compound  space group  case  theory  remark  result
Ag₂PbSe₂  P-3m1, no. 164  -  PET-OMAD-S (machine-learned potential)  -  atomic volume 23.6 Å^3/atom
In₄NAs₃  R3m, no. 160  (0001) in-plane biaxial strain of -1.6%  optB88-vdW  -  calculated band gap 0.00 eV
Cd₃MgSeSTe₂  Pm, no. 6  -  PBEsol  -  atomic volume 29.7 Å^3/atom
Mg2BeBN3  P63/mmc  -  mTASK  -  CBM effective mass 0.35 m_0
Pd₃Pt₆ScY₂  C2/m, no. 12  (010) in-plane biaxial strain of +1.5%  PET-MAD-S 1.6 (machine-learned potential)  -  ΔE vs. the undeformed cell 5.428 meV per atom; average in-plane normal stress (+ tensile, − compressive) 3.448 GPa
Hg₂SeTe  I-42d, no. 122  -  PET-OMat-S (machine-learned potential)  -  lowest zone-center optical phonon frequency (negative if imaginary) 20.79 cm⁻¹
Sc2Pd2ZnAu  Amm2  -  HSE12s  -  atomic volume 17.3 Å^3/atom
PtSn₂S₄Se₂  P3m1, no. 156  -  LDA  doubtful: the gap is so narrow that the bands may be inverted  CBM effective mass 0.43 m_0
Al₄P₂AsSb  Amm2, no. 38  (001) in-plane biaxial strain of +1.5%  r2SCAN  -  lattice parameter a 4.088 Å; cell length b 8.182 Å; c-axis length 11.24 Å; density ρ 3.238 g/cm³; mean nearest-neighbour distance 2.443 Å; shortest As–neighbor distance in the first coordination shell 2.474 Å
Zn₂PdNiRh₂Ca₄  Cm, no. 8  -  HSE06  -  atomic volume 20.4 Å^3/atom
Zn₂Ag₂TeO₆  C2/m, no. 12  -  MACE-MPA-0+D3(BJ) (machine-learned potential)  -  E_form -1.06 eV atom⁻¹
ScY₂Zn  P4/mmm, no. 123  -  r2SCAN  -  density ρ 4.589 g/cm³; mean nearest-neighbour distance 3.169 Å; lattice parameter a 3.521 Å; c-axis length 8.410 Å; ⟨dNN⟩ (Zn site, 12-fold coordination) 3.222 Å
ZnInTlSiTe₄  I222, no. 23  -  r2SCAN  -  atomic volume 30.9 Å^3/atom
NiFeP  P-62m, no. 189  shear strain of +3.6% between the [11-20] and [0001] directions  HSE06  doubtful  ΔE vs. the undeformed cell 2.886 meV per atom; τ 2.139 GPa
Ti₂NbC₂N  P3m1, no. 156  -  PBEsol  -  electrical resistivity at 300 K 26.6 micro-ohm cm
MgB₂S₄  I4/m, no. 87  -  PET-OMat-S+D3(BJ) (machine-learned potential)  -  atomic volume 16.5 Å^3/atom
Zn₂ScSbS₃O₃  P1, no. 1  -  SCAN+rVV10  doubtful: it includes the strain energy of another functional's geometry  E_form -1.48 eV atom⁻¹
RbMoSO6  P312  -  MACE-MPA-0 (machine-learned potential)  without LO-TO splitting  highest optical phonon frequency at Γ 722 cm⁻¹
Ag₂RbFrTe₂  P-3m1, no. 164  -  r2SCAN  -  CBM effective mass 0.10 m_0
Ti₂Ba₃S₇  I4/mmm, no. 139  at 1 gigapascals  r2SCAN  doubtful: so small a gap may close between the k-points  calculated band gap 0.09 eV
Ga₂InP₃  C222, no. 21  -  AM05  doubtful: it includes the strain energy of another functional's geometry  E_form -0.33 eV atom⁻¹
GeSn₃  Cmme, no. 67  -  r2SCAN  -  density of electronic states g(E) within roughly 0.4 eV on either side of the Fermi level 0.127 states/eV per atom; highest zone-center phonon frequency of the computed cell 232.8 cm⁻¹
ScLiFr₂Br₂Cl₄  I4/mmm, no. 139  -  PET-MAD-S 1.6 (machine-learned potential)  -  elastic tensor component C44 15.02 GPa; Poisson's ratio from the Hill-averaged bulk and shear moduli 0.280; longitudinal sound speed in the polycrystalline material 3.011 km/s; S-wave velocity of the polycrystalline material 1.664 km/s; Debye temperature from elastic constants 178.7 K
LaZr3Al8  P3m1  -  HSE06  -  calculated band gap 0.00 eV